DFT results

compound; system; functional; remark; result
amorphous ternary oxide containing indium and gallium in a mole ratio of 1 to 2; pristine, quenched model 1; LAK ΔSCF on r2SCAN geometries; "such values missed their lab check; a learned potential made the glass"; "mean O 1s − In 3d core-level binding energy difference minus that of crystalline In₂O₃ 0.12 eV; change in the mean core-level separation E_b(O 1s) − E_b(Ga 2p) compared with the β-Ga₂O₃ crystal -0.28 eV"
amorphous In-Ga-Zn oxide (In:Ga:Zn = 2:2:1); defect-free, quenched sample 5; HSE06 ΔSCF on r2SCAN geometries; "such values missed their lab check; a learned potential made the glass"; "mean O 1s − In 3d core-level binding energy difference minus that of crystalline In₂O₃ -0.02 eV; change in the mean core-level separation E_b(O 1s) − E_b(Ga 2p) compared with the β-Ga₂O₃ crystal -0.29 eV; mean O 1s − Zn 2p core-level binding energy difference minus that of crystalline ZnO -0.42 eV"
low-density a-InGaZnO₄ (ρ = 4.75 g/cm³); pristine, quenched model 2; r2SCAN ΔSCF; "such values missed their lab check; a learned potential made the glass"; "mean O 1s − In 3d core-level binding energy difference minus that of crystalline In₂O₃ 0.21 eV; change in the mean core-level separation E_b(O 1s) − E_b(Ga 2p) compared with the β-Ga₂O₃ crystal -0.30 eV; mean O 1s − Zn 2p core-level binding energy difference minus that of crystalline ZnO -0.28 eV"
amorphous In-Ga-Zn-O (In:Ga:Zn = 2:1:2); pristine, quenched model 4; LAK ΔSCF on r2SCAN geometries; "such values missed their lab check; a learned potential made the glass"; "mean O 1s − In 3d core-level binding energy difference minus that of crystalline In₂O₃ 0.03 eV; change in the mean core-level separation E_b(O 1s) − E_b(Ga 2p) compared with the β-Ga₂O₃ crystal -0.42 eV; mean O 1s − Zn 2p core-level binding energy difference minus that of crystalline ZnO -0.48 eV"
amorphous ternary oxide containing indium and zinc in a mole ratio of 2 to 1; pristine, quenched model 1; r2SCAN ΔSCF; "such values missed their lab check; a learned potential made the glass"; "mean O 1s − In 3d core-level binding energy difference minus that of crystalline In₂O₃ -0.14 eV; mean O 1s − Zn 2p core-level binding energy difference minus that of crystalline ZnO -0.60 eV"
amorphous ternary oxide containing indium and gallium in a mole ratio of 1 to 1; pristine, quenched model 3; HSE06 ΔSCF on r2SCAN geometries; "such values missed their lab check; a learned potential made the glass"; "mean O 1s − In 3d core-level binding energy difference minus that of crystalline In₂O₃ 0.01 eV; change in the mean core-level separation E_b(O 1s) − E_b(Ga 2p) compared with the β-Ga₂O₃ crystal -0.16 eV"
amorphous In-Ga-Zn-O (In:Ga:Zn = 1:1:4); pristine, quenched model 3; LAK ΔSCF on r2SCAN geometries; "such values missed their lab check; a learned potential made the glass"; "mean O 1s − In 3d core-level binding energy difference minus that of crystalline In₂O₃ 0.16 eV; change in the mean core-level separation E_b(O 1s) − E_b(Ga 2p) compared with the β-Ga₂O₃ crystal -0.17 eV; mean O 1s − Zn 2p core-level binding energy difference minus that of crystalline ZnO -0.13 eV"
amorphous In-Ga-Zn-O (In:Ga:Zn = 3:2:1); pristine, quenched model 2; HSE06 ΔSCF on r2SCAN geometries; "such values missed their lab check; a learned potential made the glass"; "mean O 1s − In 3d core-level binding energy difference minus that of crystalline In₂O₃ -0.04 eV; change in the mean core-level separation E_b(O 1s) − E_b(Ga 2p) compared with the β-Ga₂O₃ crystal -0.37 eV; mean O 1s − Zn 2p core-level binding energy difference minus that of crystalline ZnO -0.37 eV"
amorphous In-Ga-Zn oxide (In:Ga:Zn = 4:1:1); defect-free, quenched sample 2; r2SCAN ΔSCF; "such values missed their lab check; a learned potential made the glass"; "mean O 1s − In 3d core-level binding energy difference minus that of crystalline In₂O₃ 0.13 eV; change in the mean core-level separation E_b(O 1s) − E_b(Ga 2p) compared with the β-Ga₂O₃ crystal -0.32 eV; mean O 1s − Zn 2p core-level binding energy difference minus that of crystalline ZnO -0.48 eV"
amorphous In-Ga-Zn oxide (In:Ga:Zn = 1:3:2); defect-free; LAK ΔSCF on r2SCAN geometries; "such values missed their lab check; a learned potential made the glass"; "change in the mean binding-energy difference O 1s less In 3d (relative to crystalline In2O3, highest of 6 quenched samples) 0.44 eV; 1-standard-deviation spread of the change in the mean oxygen 1s minus indium 3d binding energy difference over 6 quenched samples 0.13 eV; change in the mean binding-energy difference O 1s less Zn 2p (relative to crystalline ZnO, mean over 6 quenched samples) -0.23 eV; change in the mean binding-energy difference O 1s less Zn 2p (relative to crystalline ZnO, lowest of 6 quenched samples) -0.32 eV; change in the mean binding-energy difference O 1s less Zn 2p (relative to crystalline ZnO, highest of 6 quenched samples) -0.11 eV; 1-standard-deviation spread of the change in the mean oxygen 1s minus zinc 2p binding energy difference over 6 quenched samples 0.1 eV"
amorphous In-Ga-Zn oxide (In:Ga:Zn = 2:1:1); defect-free, quenched sample 2; HSE06 ΔSCF on r2SCAN geometries; "such values missed their lab check; a learned potential made the glass"; "mean O 1s − In 3d core-level binding energy difference minus that of crystalline In₂O₃ 0.01 eV; change in the mean core-level separation E_b(O 1s) − E_b(Ga 2p) compared with the β-Ga₂O₃ crystal -0.30 eV; mean O 1s − Zn 2p core-level binding energy difference minus that of crystalline ZnO -0.39 eV"
amorphous In-Ga-Zn-O (In:Ga:Zn = 1:2:1); pristine structure; r2SCAN ΔSCF; "such values missed their lab check; a learned potential made the glass"; "change in the mean binding-energy difference O 1s less In 3d (relative to crystalline In2O3, highest of 4 quenched samples) 0.20 eV; 1-standard-deviation spread of the change in the mean oxygen 1s minus indium 3d binding energy difference over 4 quenched samples 0.06 eV; change in the mean binding-energy difference O 1s less Zn 2p (relative to crystalline ZnO, mean over 4 quenched samples) -0.26 eV; change in the mean binding-energy difference O 1s less Zn 2p (relative to crystalline ZnO, lowest of 4 quenched samples) -0.36 eV; change in the mean binding-energy difference O 1s less Zn 2p (relative to crystalline ZnO, highest of 4 quenched samples) -0.18 eV; 1-standard-deviation spread of the change in the mean oxygen 1s minus zinc 2p binding energy difference over 4 quenched samples 0.08 eV"
amorphous ternary oxide containing indium and zinc in a mole ratio of 1 to 1; pristine, quenched model 1; LAK ΔSCF on r2SCAN geometries; "such values missed their lab check; a learned potential made the glass"; "mean O 1s − In 3d core-level binding energy difference minus that of crystalline In₂O₃ 0.00 eV; mean O 1s − Zn 2p core-level binding energy difference minus that of crystalline ZnO -0.55 eV"
amorphous In-Ga-Zn-O (In:Ga:Zn = 4:2:3); pristine, quenched model 3; HSE06 ΔSCF on r2SCAN geometries; "such values missed their lab check; a learned potential made the glass"; "mean O 1s − In 3d core-level binding energy difference minus that of crystalline In₂O₃ 0.14 eV; change in the mean core-level separation E_b(O 1s) − E_b(Ga 2p) compared with the β-Ga₂O₃ crystal -0.21 eV; mean O 1s − Zn 2p core-level binding energy difference minus that of crystalline ZnO -0.17 eV"
amorphous In-Ga-Zn-O (In:Ga:Zn = 3:1:1); pristine, quenched model 2; LAK ΔSCF on r2SCAN geometries; "such values missed their lab check; a learned potential made the glass"; "mean O 1s − In 3d core-level binding energy difference minus that of crystalline In₂O₃ -0.07 eV; change in the mean core-level separation E_b(O 1s) − E_b(Ga 2p) compared with the β-Ga₂O₃ crystal -0.43 eV; mean O 1s − Zn 2p core-level binding energy difference minus that of crystalline ZnO -0.47 eV"